Computed values

Calculations on a (001)-oriented surface of Ca3CrN3 [Cmcm] (12.5 Å thick film) with PET-OMat-S (machine-learned potential) yield a surface energy of 0.6 J/m2. With PET-OMAD-S (machine-learned potential), we obtain for a (100)-oriented surface of CdHgSSe [Pmn2_1] (6.3 Å thick film) a surface energy of 0.3 J/m2. Calculations on a (101)-oriented surface of Cu2Hf3Rh [P4/mmm] (9.2 Å thick film) with PET-OMAD-S (machine-learned potential) yield a surface energy of 1.9 J/m2. With HSE06, we obtain for a (010)-oriented surface of GeSi2Ti2V [Cmmm] (8.6 Å thick film) (remark: doubtful: it includes the strain energy of another functional's geometry) a surface energy of 1.2 J/m2. Calculations on a (100)-oriented surface of Cu2GeSe2Te [Imm2] (4.0 Å thick film) with r2SCAN yield a surface energy of 0.3 J/m2. Calculations on a (001)-oriented surface of Al3Ga2Zr [C2/c] (15.6 Å thick film) with LDA (remark: doubtful: it includes the strain energy of another functional's geometry) yield a surface energy of 1.0 J/m2. Calculations on the (010) surface of VMo4 [C2/m] (6.6 Å film) with PBEsol yield a surface energy of 3.3 J/m2. Calculations on a (100)-oriented surface of Al5P4Sb [I-4] (17.7 Å thick film) with HISS+SOC (remark: doubtful: it includes the strain energy of another functional's geometry) yield a surface energy of 1.6 J/m2. With PBEsol, we obtain for a (11-20)-oriented surface of CaIr2O6 [P-31m] (10.5 Å thick film) (remark: doubtful) a surface energy of 1.3 J/m2. Calculations on a (001)-oriented surface of NiSSe [P2_13] (11.3 Å thick film) with MACE-MPA-0 (machine-learned potential) yield a surface energy of 0.2 J/m2. With PBEsol, we obtain for the (100) surface of Zn2GaPN4 [I-4] (8.9 Å film) a surface energy of 2.8 J/m2. With r2SCAN, we obtain for a (100)-oriented surface of CuMoRh2 [I4/mmm] (7.7 Å thick film) a surface energy of 2.7 J/m2. With PBEsol, we obtain for a (001)-oriented surface of AsPRh [P2_1/c] (5.5 Å thick film) a surface energy of 1.3 J/m2. Calculations on the (010) surface of YRh2Bi2 [Pmmn] (7.1 Å film) with rev-vdW-DF2 (remark: doubtful: it includes the strain energy of another functional's geometry) yield a surface energy of 0.9 J/m2. Calculations on the (001) surface of wolframite-type GaTaO4 [P2/c] (12.4 Å film) with r2SCAN yield a surface energy of 1.6 J/m2. With LDA, we obtain for a (100)-oriented surface of Co2Pt [Pnma] (7.7 Å thick film) (remark: doubtful: it includes the strain energy of another functional's geometry) a surface energy of 3.0 J/m2. Calculations on a (101)-oriented surface of Fe2RhZr3 [P4/mmm] (12.0 Å thick film) with PBEsol yield a surface energy of 2.4 J/m2. With HSE06, we obtain for a (101)-oriented surface of Ga2O6Sr3 [I4/mmm] (11.3 Å thick film) a surface energy of 0.8 J/m2. Calculations on a (10-10)-oriented surface of AuNiSn6 [R-3] (5.5 Å thick film) with r2SCAN yield a surface energy of 0.4 J/m2. With MACE-MPA-0+D3(BJ) (machine-learned potential), we obtain for a (010)-oriented surface of MgO4Zn3 [P2_1/m] (4.5 Å thick film) a surface energy of 2.1 J/m2. With r2SCAN, we obtain for the (010) surface of Ta3O7F [Cmmm] (10.7 Å film) a surface energy of 1.3 J/m2. With LDA, we obtain for a (10-10)-oriented surface of CoIr2Ru3 [P-3m1] (4.6 Å thick film) (remark: doubtful: it includes the strain energy of another functional's geometry) a surface energy of 3.6 J/m2. With r²SCAN+D3(BJ)-ATM, we obtain for a (010)-oriented surface of I5Na4Rb [C2/m] (9.3 Å thick film) (remark: doubtful: it includes the strain energy of another functional's geometry) a surface energy of 0.3 J/m2. Calculations on the (110) surface of AgCu3 [P4/mmm] (7.6 Å film) with HSE06 (remark: doubtful: it includes the strain energy of another functional's geometry) yield a surface energy of 1.1 J/m2. Calculations on the (010) surface of Ag2SnSe3 [Imm2] (6.3 Å film) with r2SCAN yield a surface energy of 0.2 J/m2. Calculations on a (100)-oriented surface of BaSb2Zn2 [P4/nmm] (10.1 Å thick film) with BEEF-vdW (remark: doubtful: it includes the strain energy of another functional's geometry) yield a surface energy of 0.4 J/m2. Calculations on the (11-20) surface of Ba2SeTe [R-3m] (14.3 Å film) with r²SCAN+SOC (remark: doubtful: it includes the strain energy of another functional's geometry) yield a surface energy of 0.6 J/m2. With HSE06, we obtain for a (101)-oriented surface of Ge2Ti2V [P4/mbm] (7.7 Å thick film) (remark: doubtful: it includes the strain energy of another functional's geometry) a surface energy of 2.3 J/m2. With PBEsol, we obtain for the (010) surface of CdZn3Se2Te2 [Cm] (4.2 Å film) a surface energy of 0.3 J/m2. With r²SCAN+SOC, we obtain for a (100)-oriented surface of In2Ir2Sr [I4/mmm] (9.0 Å thick film) (remark: doubtful: it includes the strain energy of another functional's geometry) a surface energy of 1.1 J/m2. Calculations on a (101)-oriented surface of Ru4Ta5W [P4/mmm] (9.4 Å thick film) with r²SCAN+SOC (remark: doubtful: it includes the strain energy of another functional's geometry) yield a surface energy of 3.0 J/m2. Calculations on a (11-20)-oriented surface of InO3Sc [R3m] (3.4 Å thick film) with PBEsol yield a surface energy of 1.1 J/m2.